## (101) surface of α-cristobalite SiO$_2$ with a single-silanol density of 4.9 nm⁻², C atom (in C6H20HfN3O3Zr; bonded to 3 H and N; one of 6 alike) of the adsorbed product of the step Zr-O-H* + Hf(NMe2)4 → Zr-O-Hf(NMe2)3* + HNMe2 (earlier: ZrCl4 binds at O-H and loses Cl as HCl, then H2O replaces the grafted group's Cl with OH, releasing HCl (three times)), at a coverage of 0.61/nm²
HSE06 ΔSCF on r²SCAN+rVV10 geometries results
remark: its lab check passed, but had no case like this; the product may have lower forms
core-level C 1s binding energy (from the vacuum level of the adsorbate-free surface, calibrated to one measured line): 290.77 eV

## InGaZnO$_4$ (amorphous, low density, 5.24 g/cm³), H atom (neighbours Ga at 1.60 Å (which has 3 O); nearest O at 2.80 and 2.90 Å) at an O vacancy holding one H (charge +1; as H on metal; the missing O was bonded to 2 In and 1 Ga; nearest metals Ga at 1.8 Å, In at 2.3 Å, In at 2.4 Å, Ga at 3.3 Å and In at 3.4 Å)
LAK on r²SCAN geometries results
remark: such values missed their lab check, which had only other elements; a learned potential made the glass
quadrupole coupling C_Q of ²H: 0.072 MHz
field-gradient asymmetry η: 0.03

## bare Si(001)-2×1 surface with one P atom occupying the closest equivalent top-layer position that has no bond to the site, reaction SiH2Cl2(g) → SiHCl2* + H* (dissociative adsorption) at the two atoms of one dimer (bare Si and bare Si), slab model with a 2.36 nm² lateral cell
RPBE//r²SCAN+rVV10 results
remark: r2SCAN+rVV10 missed its lab check on barriers
activation barrier (from the adsorbed state): 0.18 eV
transition-state energy (relative to the separated reactants): 0.39 eV
reverse barrier: 2.08 eV
overall barrier (largest rise from any state to a later one): 0.39 eV

## interstitial Bi atom in organosilicate glass (SiCOH) with 25% CH$_2$ bridges, charge state +2, ground-state site in each structural model, averaged over models
DFT-r2SCAN results
remark: the glass is a bond-switching model
Bader charge of Bi: 1.45 e
net spin moment: 1 μB

## perovskite-phase SrZrO$_3$, (001) film, biaxial ε$_∥$ = +2%, SG Pnma
r²SCAN+rVV10 results
remark: not checked against measurements
effective coordination number of Zr: 6
largest displacement of Zr from its ideal site: 0.00 Å
largest displacement of O from its ideal site: 0.48 Å

## twin boundary on (41$\bar{5}$3) in hcp Ru
RPBE results
remark: not checked against measurements
work of separation: 3.85 J/m²

## Si-I, Pt–Al complex (Pt$_{Si}$–Al$_{Si}$), charge 0, spin 1/2, about C1 symmetry, nucleus: Si with 3 Si at 2.34 to 2.36 Å and 1 Al at 2.43 Å, 6.07 Å from the atom with the most spin
DD-PBE0 on HSE06 geometries results
net spin on the atom (in its Voronoi cell): 0.044 electrons

## monoclinic HfO$_2$ [P2$_1$/c, no. 14], S at the O position, O sublattice position coordinated by 3 Hf atoms, mean separation 2.08 Å, total spin magnetization 1 μB (charge state +5), 0 μB (charge state +4)
HISS results
remark: it has rearranged away from the named sites; one charge is never the lowest (negative U); the same atoms are lower as another defect; an unsure charge correction; such values missed their lab check
emission width at 0 K (electron capture at charge +5): 0.51 eV

## bare Mo(110) slab, reaction MoO2Cl2 → MoO2Cl* + Cl* at a full inhibitor layer of 1,2,4-triazole (bound by triazole → C2H3N3*; 2.6 per nm²), less one molecule per cell,, A = 1.54 nm², P = 10 Pa
transition-state theory on r²SCAN+rVV10 results
remark: not checked against measurements; an upper limit; with estimated vibrations
log10 of the reaction probability per collision (400 °C): 0.0

## hydroxylated (0001) surface of α-Al$_2$O$_3$ with a bridging OH coverage of 15.3 per nm², ordered monolayer of the silanetriol C12H12O3Si (O-H* + R-Si(OH)3 → O-Si(OH)2R* + H2O, R = biphenyl-4-yl), 2-molecule cell, 3.41 molecules/nm²
rev-vdW-DF2 results
remark: this kind of calculation missed its lab check; such changes were mostly too negative; the silanes aren't cross-linked
change in work function on coating (the step in the vacuum level, with no band bending): 0.53 eV

## Si$_{0.5}$Ge$_{0.5}$(100)(2×1) with one F per dimer atom, etch step (*Ge)(*GeF)(*Si)SiF + F2(g) → (*Ge)(*Si)SiF2 + *GeF2 (F2 breaking the Si-Ge dimer bond), initial first coordination shell of one Si: F, Si, Ge and Ge at 1.59, 2.36, 2.39 and 2.47 Å respectively, in-plane cell area 1.22 nm²
rev-vdW-DF2//r²SCAN+rVV10 results
remark: not checked against measurements; one random arrangement of the alloy
reaction energy (from the separated reactants to the product): -7.29 eV

## an isolated pair of neutral H and W atoms, lowest electronic state found, relative to the separate atoms
scalar-relativistic CCSD(T) results
remark: not checked against measurements; lacks spin-orbit coupling, which matters here
interaction energy (0.5 Å apart): 129.3 eV
interaction energy (0.6 Å apart): 72.27 eV
interaction energy (0.7 Å apart): 41.76 eV
interaction energy (0.8 Å apart): 24.49 eV
interaction energy (0.9 Å apart): 14.18 eV
interaction energy (1 Å apart): 7.769 eV

## gaseous SnH3(OSiMe3)⁻, doublet, anion of: trihydrido(trimethylsiloxo)tin
ωB97X-D3(BJ) results
Hirshfeld charge on the Sn atom: 0.08 e
least positive Hirshfeld charge on one lone H on the central Sn: -0.19 e
most positive Hirshfeld charge on one lone H on the central Sn: -0.14 e
Hirshfeld charge on the trimethylsiloxo ligand: -0.59 e
Hirshfeld spin population on the Sn atom: 0.61
lowest Hirshfeld spin population on one lone H on the central Sn: 0.01

## the reaction CH3C* → CH3* + C* on Si-terminated C54-TiSi2(111)
optB88-vdW//rev-vdW-DF2 results
remark: not checked against measurements; the surface itself rearranges
reaction energy (each species adsorbed separately): -0.10 eV

## Ta(NMe2)5 adsorbed on β-Si3N4(0001) with 6.0 OH and 6.0 NH per nm², molecular adsorbate, areal density 0.67 nm⁻²
r²SCAN+rVV10 results
remark: the surface is metastable, as it has a lower form; at best metastable, as a reacted form is lower in r2SCAN+rVV10
shortest hydrogen bond (O-H···N, from the surface's H to the acceptor): 1.58 Å
largest change in Ta-N bond length on adsorption: 0.103 Å
largest change in C-N bond length on adsorption: 0.024 Å